First-principles data

* CrWNb2N4 (No. 38): DFT (PBEsol) d_max from N to its first coordination shell 2.195 Å
* AlB3N4 (C2/m), +0.5% biaxial strain in the (001) plane: rVV10 d_max from N to its first coordination shell 1.570 Å, out-of-plane strain normal to (001) 0.066 %